First-principles data

Formula & Space group & Functional & Result \\
\hline
Ti$_{8}$GeSi$_{7}$ & P$\bar{1}$ & r2SCAN & 1D u$_{rms}$(Ti) at 0 K 0.040 Å; 1D u$_{rms}$(Ge) at 0 K 0.036 Å; 1D u$_{rms}$(Si) at 0 K 0.045 Å \\
sillenite Bi$_{12}$SiO$_{20}$ & - & r2SCAN & 1D u$_{rms}$(Bi) at 0 K 0.034 Å; 1D u$_{rms}$(Si) at 0 K 0.043 Å; 1D u$_{rms}$(O) at 0 K 0.062 Å \\